First-principles data

formula & functional & remark & E$_{GB}$ [J/m2] & volume expansion per unit grain boundary area [Å] \\
\hline
the Σ31 (651)[-111] symmetric tilt grain boundary in diamond-cubic Si & r2SCAN meta-GGA & not checked against measurements; may depend on the cell's size & 0.594 & 0.02 \\